First-principles data

| compound | space group | case | method | remark | result |
|---|---|---|---|---|---|
| ZrTe2 | R-3m | free-standing 2D crystal, N = 4 layers | r2SCAN+D3(BJ)-ATM+SOC | - | density of states N(E) averaged over approximately EF ± 0.2 eV 0.239 states/eV per atom |
| AuSnSb2 | I-42d | (110) surface, 4.5 Å film | r²SCAN | - | density of states N(E) averaged over approximately EF ± 0.2 eV 0.623 states/eV per atom |
| Au6Sn2Bi | C2/c | (001) surface plane, 7.0 Å thick film | r2SCAN+D3(BJ) | - | density of states N(E) averaged over approximately EF ± 0.2 eV 0.326 states/eV per atom |
| Sc3Zn4Al2 | C2/m | (001) surface plane, 14.5 Å thick film | N12 | - | density of states N(E) averaged over approximately EF ± 0.2 eV 0.626 states/eV per atom |
| RhCo2NiAl4 | R-3m | (10-10) surface plane, 4.7 Å thick film | GGA-PBEsol | doubtful | density of states N(E) averaged over approximately EF ± 0.2 eV 0.701 states/eV per atom; spin polarisation near the Fermi level 1.51 %; largest on-site spin moment 1.000 μB |
| Y5NiAu4 | P4/mmm | (101) surface, 13.8 Å film | r2SCAN+rVV10 | - | density of states N(E) averaged over approximately EF ± 0.2 eV 0.657 states/eV per atom |
| Rh3Sn4 | - | (100) thin film, film thickness ~12 Å | r²SCAN | doubtful | density of states N(E) averaged over approximately EF ± 0.2 eV 0.445 states/eV per atom |
| V3Al | P4/mmm | (110) surface plane, 8.6 Å thick film | HSE | - | density of states N(E) averaged over approximately EF ± 0.2 eV 0.705 states/eV per atom |
| MnP-type WP | - | (110) surface plane, 7.0 Å thick film | HSE | - | density of states N(E) averaged over approximately EF ± 0.2 eV 0.338 states/eV per atom |
| Co5Pt6Cu | - | (010) thin film, t_film ≈ 11 Å, surface ∥ parent {110}_tet, Fe replacing the outermost Co | GGA-PBEsol | - | density of states N(E) averaged over approximately EF ± 0.2 eV 1.020 states/eV per atom; spin polarisation near the Fermi level -59.10 %; largest on-site spin moment 3.221 μB |
| Ag2Te3 | Immm | - | MS-B86bl | - | density of states N(E) averaged over approximately EF ± 0.2 eV 0.276 states/eV per atom |
| CrTiZrN3 | I4mm | (110) surface plane, 4.3 Å thick film | GGA-PBEsol | - | density of states N(E) averaged over approximately EF ± 0.2 eV 0.425 states/eV per atom; spin polarisation near the Fermi level -12.79 %; largest on-site spin moment 1.510 μB |